Calculated properties

r2SCAN+rVV10 predicts that TaCl5 adsorbed on a full inhibitor layer of (dimethylamino)trimethylsilane (bound by SiMe3(NMe2) + H* → SiC3H9* + C2H7N; 2.8 per nm²) on amorphous SiO2 surface with an OH density of 4.1 nm⁻² (1.45 nm² of surface per supercell) (remark: not checked against measurements; one patch of a glass that a learned potential made; the slab has a lower form) has a ΔE_ads for the molecularly adsorbed state (negative = stable) of -0.53 eV.